{"formula": "ordered Sn0.75Si0.75Ge0.5C", "sg": "Cm", "xc": "r2SCAN meta-GGA", "ΔEf [eV/atom]": 0.51}
{"formula": "Ta3W2Mo2", "sg": "P-1", "xc": "TM", "remark": "doubtful: it includes the strain energy of another functional's geometry", "ΔEf [eV/atom]": -0.08}
{"formula": "Pb3SnS2Se2", "sg": "P4/mmm", "xc": "r2SCAN meta-GGA", "ΔEf [eV/atom]": -0.59}
{"formula": "CoTeO3", "sg": "Pnma", "xc": "HSE06 hybrid DFT", "remark": "not the ground state", "ΔEf [eV/atom]": -1.19}
{"formula": "PdZn5", "sg": "P-62m", "xc": "MS-PBEl", "remark": "doubtful: it includes the strain energy of another functional's geometry", "ΔEf [eV/atom]": -0.24}
{"formula": "ordered Y3Ta0.5Nb0.5O7", "sg": "C2", "xc": "SCAN", "remark": "doubtful: it includes the strain energy of another functional's geometry", "ΔEf [eV/atom]": -3.74}
{"formula": "ZrPdGe", "sg": "Pnma", "xc": "GAM", "ΔEf [eV/atom]": -0.81}
{"formula": "Sc2Hf2Pd9Pt3", "sg": "I4/mmm", "xc": "MS0", "remark": "doubtful: it includes the strain energy of another functional's geometry", "ΔEf [eV/atom]": -1.02}
{"formula": "V2CoNi2Si4", "sg": "I4mm", "xc": "GGA-PBEsol", "ΔEf [eV/atom]": -0.27}
{"formula": "keatite (SiO2)", "xc": "HSE06 hybrid DFT", "ΔEf [eV/atom]": -2.92, "measured": "SiO2 (α-quartz, P3221): formation enthalpy = -910.7 kJ/mol (298 K)"}
{"formula": "RhAsP", "sg": "P2_1/c", "xc": "LAK", "remark": "doubtful: it includes the strain energy of another functional's geometry", "ΔEf [eV/atom]": -0.55}
{"formula": "BaPdSi", "sg": "P2_13", "xc": "MS-B86bl", "remark": "doubtful: it includes the strain energy of another functional's geometry", "ΔEf [eV/atom]": -0.70}
{"formula": "HfMoSi", "sg": "P-62m", "xc": "BLYP", "remark": "doubtful: it includes the strain energy of another functional's geometry", "ΔEf [eV/atom]": -0.44}
{"formula": "Sr2CaZn9", "sg": "C2/m", "xc": "GGA-PBEsol", "remark": "doubtful: it relaxed to a cell whose proportions differ from the given one's by over 8%", "ΔEf [eV/atom]": -0.18}
{"formula": "orthorhombic perovskite BiInO3", "sg": "Pna2_1", "xc": "r2SCAN-L", "remark": "doubtful: it includes the strain energy of another functional's geometry", "ΔEf [eV/atom]": -1.55}
{"formula": "Ta4VMn5", "sg": "P4/mmm", "xc": "PET-OMat-S (machine-learned potential)", "ΔEf [eV/atom]": -0.27}
{"formula": "Y3ScAg2", "sg": "P4/mmm", "xc": "rMS-RPBEl", "remark": "doubtful: it includes the strain energy of another functional's geometry", "ΔEf [eV/atom]": -0.23}
{"formula": "BiTeS", "sg": "C2/m", "xc": "HSE06 hybrid DFT", "remark": "doubtful: it includes the strain energy of another functional's geometry", "ΔEf [eV/atom]": -0.19}
{"formula": "4Ha-TaSe2", "case": "two-dimensional structure, 1-layer slab", "xc": "PET-OMat-S (machine-learned potential)", "remark": "doubtful: it includes the strain energy of another functional's geometry", "ΔEf [eV/atom]": -0.81}
{"formula": "Sr2Mg6Zn3", "sg": "P-62m", "xc": "GGA-PBEsol", "ΔEf [eV/atom]": -0.06}
{"formula": "Cs3ClBr2", "sg": "P-3m1", "xc": "DFT-LDA", "remark": "doubtful: it includes the strain energy of another functional's geometry", "ΔEf [eV/atom]": -2.04}
{"formula": "LaYGa2Al2", "sg": "P-3m1", "xc": "HSE06 hybrid DFT", "remark": "doubtful: it includes the strain energy of another functional's geometry", "ΔEf [eV/atom]": -0.69}
{"formula": "VNbO4", "sg": "C2/m", "xc": "r2SCAN meta-GGA", "ΔEf [eV/atom]": -2.82}
{"formula": "Mn2Ga2Se5", "sg": "P-3m1", "case": "sheet, 1 layer", "xc": "rVV10", "remark": "not the ground state", "ΔEf [eV/atom]": -0.40}
{"formula": "MgCd3Hg3S7", "sg": "Cm", "xc": "HSE06 hybrid DFT", "remark": "doubtful: it includes the strain energy of another functional's geometry", "ΔEf [eV/atom]": -0.67}
{"formula": "AgInBi", "sg": "Immm", "xc": "SOGGA", "remark": "doubtful: it includes the strain energy of another functional's geometry", "ΔEf [eV/atom]": 0.02}
{"formula": "AgGa2AsSe2", "sg": "I-4m2", "xc": "r2SCAN meta-GGA", "ΔEf [eV/atom]": -0.49}
{"formula": "Ta5WSn2", "sg": "P-4m2", "xc": "vdW-DF-cx", "remark": "doubtful: it includes the strain energy of another functional's geometry", "ΔEf [eV/atom]": 0.00}
{"formula": "YbZn11", "sg": "I41/amd", "xc": "r2SCAN meta-GGA", "ΔEf [eV/atom]": -0.21}
{"formula": "InGaS3", "sg": "Cc", "xc": "WC", "ΔEf [eV/atom]": -0.70}
{"formula": "Nb3Ag", "sg": "Fm-3m", "xc": "RPA@r2SCAN", "ΔEf [eV/atom]": 0.28}
{"formula": "Bi6TeO12", "sg": "R-3", "xc": "MACE-MPA-0 (machine-learned potential)", "ΔEf [eV/atom]": -1.39}